DFT results

imidazole adsorbed on bare Cu(111), coverage 1.14 per nm², intact; r2SCAN+rVV10; net charge of the adsorbed species by Bader partitioning: 0.07 e; adsorbate-induced work function change: -2.14 eV
the gas-phase dissociative ionization e⁻ + Si(vinyl)Cl2 → SiCl2 + C2H3⁺ + 2 e⁻; ωB97M-V//ωB97X-D3(BJ) (remark: not checked against measurements); thermochemical onset at 0 K: 10.69 eV
O₂ molecule at an interstitial site in amorphous InGaZnO with an In:Ga:Zn ratio of 3:1:1, at a site beside a void where it rests at charge 0 as a triplet O2 molecule, with O bonded to no metal, and O bonded to no metal, Fermi level at the conduction band minimum, against O2 gas; DD-PBE0 (remark: a learned potential made the glass; not checked against measurements, and a related check on crystals missed; without dispersion; one site in one model); E_f (q = -2): -0.16 eV
gaseous Fe(C4H6)(CO)2, name: (butadiene)dicarbonyliron; PBE0-D3(BJ)//ωB97X-D3(BJ) (remark: not checked against measurements); E(neutral) − E(anion) at the anion's equilibrium geometry: 1.96 eV